Simulation summary

Task: estimate the r²SCAN result for v(Zn)[0] (5-fold site) in triclinic CuZn₂WO₆ (copper zinc tungsten oxide) in #1 (30-atom cell).
Answer: net magnetic moment of the simulation cell (spin only) 1 μB and maximum spin magnetic moment on a single atom 0.669 μB

Task: estimate the PBEsol result for Ta(Pt) in L12-ordered Pt₃Co (1 in 24) (remark: doubtful).
Answer: net magnetic moment of the simulation cell (spin only) 19.23 μB

Task: estimate the optB86b-vdW result for a neutral N vacancy (site 2 of 8) in YInAl6N8 in Pm (32-atom cell) (remark: doubtful: the moment doesn't fit the electron count, so bands are partly filled on this k-mesh).
Answer: net magnetic moment of the simulation cell (spin only) 0.588 μB and maximum spin magnetic moment on a single atom 0.055 μB

Q: What does r²SCAN give for Cd substituting for In (next to 4 As) in In5As3S3 in Pm (1 in 15) (remark: doubtful)?
A: The net magnetic moment of the simulation cell (spin only) is 0.497 μB and the maximum spin magnetic moment on a single atom is 0.068 μB.

Task: estimate the PBEsol result for v(Ta)[0] (next to 12 Fe, 3 Mg and 1 Ta) in trigonal MgTa₃Fe₈ intermetallic in #156 (36-atom cell) (remark: doubtful: the cells may be in different spin or electronic states, so their differences needn't come from the stated change).
Answer: net magnetic moment of the simulation cell (spin only) 16.21 μB

Task: estimate the r²SCAN result for Ba substituting for Cs in CsRbZn2P2 in P-3m1 (1 in 4) (remark: doubtful).
Answer: net magnetic moment of the simulation cell (spin only) 0.222 μB and maximum spin magnetic moment on a single atom 0.046 μB

Q: What does PBEsol give for v(Cl)[0] in hexagonal YH₂Cl in #191 (32-atom cell) (remark: doubtful)?
A: The net magnetic moment of the simulation cell (spin only) is 0.077 μB and the maximum spin magnetic moment on a single atom is 0.007 μB.

Task: estimate the PBEsol result for Agᵢ[0] in tetragonal NaAgC₂ (sodium silver carbide) in #123 (32-atom cell) (remark: doubtful).
Answer: net magnetic moment of the simulation cell (spin only) 0.397 μB and maximum spin magnetic moment on a single atom 0.024 μB

Q: What does DD-RSH-CAM give for C(As) (site 2 of 3) in tetragonal InAl₅As₆ (indium aluminum arsenide) in #115 (1 in 12) (remark: doubtful)?
A: The net magnetic moment of the simulation cell (spin only) is 0.500 μB and the maximum spin magnetic moment on a single atom is 0.165 μB.

Q: What does rVV10 give for Sb(Se) (site 2 of 2) in monoclinic Se₂S in #4 (1 in 24)?
A: The net magnetic moment of the simulation cell (spin only) is 1 μB and the maximum spin magnetic moment on a single atom is 0.231 μB.

Task: estimate the LDA result for Co(Cr) in orthorhombic CrTlO₂Cl₂ in #25 (1 in 4) (remark: doubtful: the moment doesn't fit the electron count, so bands are partly filled on this k-mesh).
Answer: net magnetic moment of the simulation cell (spin only) 10.81 μB and maximum spin magnetic moment on a single atom 2.661 μB

Task: estimate the BLYP result for a neutral Ni vacancy in NiPtF6 in R-3 (32-atom cell).
Answer: net magnetic moment of the simulation cell (spin only) 8 μB and maximum spin magnetic moment on a single atom 1.669 μB

Q: What does SOGGA give for a neutral Cd vacancy in CdIn2GeO6 in R3 (40-atom cell)?
A: The net magnetic moment of the simulation cell (spin only) is 2 μB and the maximum spin magnetic moment on a single atom is 0.262 μB.

Q: What does TASK give for As(Se) (site 2 of 5) in trigonal ordered SnS₀.₇₅Se₁.₂₅ in #156 (1 in 15) (remark: doubtful: the moment doesn't fit the electron count, so bands are partly filled on this k-mesh)?
A: The net magnetic moment of the simulation cell (spin only) is 0.750 μB and the maximum spin magnetic moment on a single atom is 0.163 μB.

Q: What does r2SCAN+rVV10 give for Cr(Ge) in trigonal Ge in #164 (1 in 36) (remark: doubtful: the moment doesn't fit the electron count, so bands are partly filled on this k-mesh)?
A: The net magnetic moment of the simulation cell (spin only) is 2.588 μB and the maximum spin magnetic moment on a single atom is 3.039 μB.

Task: estimate the PBEsol result for Ba(K) in tetragonal K₂NaMnCl₆ (potassium sodium manganese chloride) in #87 (1 in 6).
Answer: net magnetic moment of the simulation cell (spin only) 13 μB and maximum spin magnetic moment on a single atom 3.943 μB

Task: estimate the r2SCAN+D3(BJ)-ATM result for Pd(In) in cubic InN (indium nitride) in #216 (1 in 16).
Answer: net magnetic moment of the simulation cell (spin only) 2.926 μB and maximum spin magnetic moment on a single atom 1.184 μB

Task: estimate the r2SCAN+rVV10 result for Ti substituting for Bi in Li2AgBiCl6 in R3 (1 in 4).
Answer: net magnetic moment of the simulation cell (spin only) 1 μB and maximum spin magnetic moment on a single atom 0.885 μB

Q: What does LDA give for Ag(Se)[0] (3-fold site) in a sheet of AgBSe₂ (32-atom cell)?
A: The net magnetic moment of the simulation cell (spin only) is 1 μB and the maximum spin magnetic moment on a single atom is 0.266 μB.

Q: What does PBEsol give for Ag(Mg) in pseudobrookite Ti₂MgO₅ (1 in 6)?
A: The net magnetic moment of the simulation cell (spin only) is 1 μB and the maximum spin magnetic moment on a single atom is 0.430 μB.

Task: estimate the rVV10 result for Mo(Te)[0] in rhombohedral ordered MoS₀.₅SeTe₀.₅ in #160 (24-atom cell).
Answer: net magnetic moment of the simulation cell (spin only) 2 μB and maximum spin magnetic moment on a single atom 1.290 μB

Q: What does r2SCAN+rVV10 give for v(Cr)[0] in cubic AuCr₄GaS₈ (gold chromium gallium sulfide) in #216 (28-atom cell) (remark: not the ground state)?
A: The net magnetic moment of the simulation cell (spin only) is 18 μB and the maximum spin magnetic moment on a single atom is 2.858 μB.

Q: What does HSE06 give for v(Sb)[0] (site 4 of 4) in a sheet of ordered Sb₂S₀.₅Se₀.₅Te₂ (20-atom cell) (remark: doubtful)?
A: The net magnetic moment of the simulation cell (spin only) is 0.000 μB and the maximum spin magnetic moment on a single atom is 0.000 μB.

Task: estimate the HSE06 result for In substituting for Zn (site 3 of 4) in Cd4Zn4S7Se in P3m1 (1 in 12) (remark: doubtful).
Answer: net magnetic moment of the simulation cell (spin only) 0.500 μB and maximum spin magnetic moment on a single atom 0.187 μB